Simulation summary

r²SCAN+rVV10 run on Fe6BGe2 [P-62m] finished: average DOS within approximately ±0.4 eV of the Fermi level = 0.445 states/eV per atom, DOS spin polarization near E_F = -62.81 %, highest spin moment of any atom = 2.545 μB
LAK run on Ir10CoNi [I4/mmm] finished: average DOS within approximately ±0.4 eV of the Fermi level = 0.858 states/eV per atom, DOS spin polarization near E_F = 1.76 %, highest spin moment of any atom = 2.264 μB